Computed values

r2SCAN meta-GGA run on amorphous In-Ga-Zn oxide (In:Ga:Zn = 1:1:2), In atom (bonded to 5 O and 1 H; to 6 O without the defect; 1.91 Å from the defect) at an O vacancy holding one H (charge -1; as H on metal; the missing O was bonded to 2 In and 2 Zn; nearest metals Zn at 1.9 Å, In at 2.1 Å, Zn at 2.7 Å, In at 3.0 Å and Ga at 3.2 Å) (remark: not checked against measurements; a learned potential made the glass; metals trap two of the electrons, and in HSE06 such forms are almost never as stable as charge +1; without the cell's charged background, about 0.2 eV higher per unit of positive charge; with the core hole its sign may differ) finished: initial-state indium 1s core-electron binding energy minus its mean value in the film without defects = 0.46 eV, defect-induced initial-state shift in the In 1s binding energy of the same atom = 0.30 eV
HSE06 on r2SCAN geometries run on amorphous Ga2O3 (a-Ga2O3), H atom (neighbours Ga at 1.59 Å (which has 4 O); nearest O at 2.40 and 2.61 Å) at an O vacancy holding one H (charge -1; as H on metal; the missing O was bonded to 3 Ga; nearest metals Ga at 1.4 Å, Ga at 1.5 Å, Ga at 2.6 Å, Ga at 2.8 Å and Ga at 3.4 Å) (remark: such values missed their lab check, which had only other elements; a learned potential made the glass; the structure isn't a minimum in HSE06; metals trap two of the electrons) finished: ²H C_Q = 0.067 MHz, asymmetry parameter η of the electric field gradient tensor = 0.06
ωB97X-D3(BJ) run on the product complex of the gas-phase protolysis Rh(EtCp)(CO)2 + CH3SH → Rh(CH3S)(CO)2 + EtCpH, singlet; EtCpH: 1-ethylcyclopentadiene finished: Rh–C distance (bond broken in the reaction) = 2.33 Å, rhodium-carbon bond order from Mayer analysis for the bond that the reaction breaks = 0.72, H–S distance (bond broken in the reaction) = 4.93 Å, hydrogen-sulfur bond order from Mayer analysis for the bond that the reaction breaks = 0.00, r_Rh–S (bond formed during the reaction) = 2.31 Å, MBO of the Rh–S bond that forms in the reaction = 0.82
r2SCAN ΔSCF on r2SCAN+rVV10 geometries run on bare, unpassivated (-111) surface of the monoclinic polymorph of ZrO2, surface Zr atom (bonded to 6 O, and to O of the adsorbate; 1.1 Å below the adsorbate-free surface's top heavy atom; one of 3 alike) beside reacted Ti(OiPr)4 (split into C9H21O3Ti (on O and Zr) and C3H7O (on Zr)), adsorbate coverage of 0.56 per nm² (remark: its lab check passed, but had no case like this; other products may be lower; less sure for a transition metal in a compound) finished: XPS chemical shift of Zr 3d5/2 from the substrate component = -0.04 eV, Zr 3d5/2 initial-state shift vs. the substrate line = -0.07 eV, final-state relaxation term in BE(Zr 3d5/2) − BE(substrate Zr 3d5/2) = 0.03 eV